Simulation summary

Compound	Symmetry	Method	Remark	Result
gallium tantalum niobium oxide (Ga2TaNbO8)	Cm	DFT (PBEsol)	doubtful	reciprocal of the direction-averaged inverse hole effective mass 2.607 m₀
BaBeGeO4	Cm	HSE06 hybrid DFT	-	mean bond length between the Ge site and its 4 nearest neighbours 1.743 angstrom
tantalum nickel germanide (TaNiGe)	P63mc	MS-B86bl	-	formation enthalpy -0.40 eV/atom
Fe-Au compound FeAu5	Cmmm	HSE06 hybrid DFT	-	density of states within about 0.2 eV of the Fermi energy 0.242 states/eV per atom; spin polarization near EF -6.42 %; largest local magnetic moment (spin contribution) 3.685 Bohr magnetons